Computed values

1. SnS-structured SnS in the monolayer limit, -4% in-plane biaxial strain, no polar off-centering, same unit cell as the polar structure: PBEsol (remark: not checked against measurements; it has no polar well) energy relative to the polar form 0.00 meV per 4-atom cell
2. monolayer GeS in the SnS structure, at +4% strain along the armchair axis with the other axis held, in a form with the polar displacement turned along the zigzag axis, on the polar form's lattice: LDA (remark: not checked against measurements) energy relative to the polar form 169.23 meV per 4-atom cell
3. monolayer SnSe in the SnS structure, +2% in-plane biaxial strain, no polar off-centering, same unit cell as the polar structure: r2SCAN+rVV10 (remark: not checked against measurements) energy relative to the polar form 132.00 meV per 4-atom cell
4. monolayer GeSe in the SnS structure, at +4% strain along the armchair axis with the other axis held, in a form with the polar displacement turned along the zigzag axis, on the polar form's lattice: LDA (remark: not checked against measurements) energy relative to the polar form 78.06 meV per 4-atom cell
5. monolayer SnTe in the SnS structure, at +2% strain along the armchair axis with the other axis held, in a form with no polar shift, on the polar form's lattice: LDA (remark: not checked against measurements) energy relative to the polar form 1.02 meV per 4-atom cell